First-principles data

shorted FeCAP made of (001)-oriented Pca21 ZrO₂ and Mo(110) electrodes, 8 cation planes thick, bcc Mo strained to fit the film, abrupt single-domain model, polarization counted from cubic fluorite, with 1 O removed for each outermost cation at its top interface, polarized away from the top interface, at the interface that the polarization points away from | r2SCAN+rVV10 (remark: not checked against measurements) | areal number density of film Zr to electrode Mo contacts: 30.0 per nm² | minimum distance between Zr in the film and Mo in the electrode: 2.75 Å | mean interfacial bond length between film Zr and electrode Mo: 3.34 Å